DFT results

Compound; Space group; Case; Functional; Remark; Result
orthorhombic RuNbCN; Amm2; on the lattice of RuMoCN; r²SCAN; doubtful: the average over energy may be far from the value at the Fermi level itself, and can even change the other way; density of electronic states g(E) within roughly 0.2 eV on either side of the Fermi level 0.463 states/eV per atom
triclinic Sb₃AsO₄F₄; P1; -; rVV10; -; "direction-averaged hole mass m_h (harmonic mean) 1.886 m_e; modulus of rigidity (Hill average) 10.81 GPa; VRH-averaged elastic modulus E 26.65 GPa; highest phonon frequency at q = 0 for the cell used in the calculation 679.1 1/cm; mixing enthalpy with respect to P21 AsOF and P21 SbOF 4.151 meV per atom; isotropic Poisson ratio (VRH) 0.232"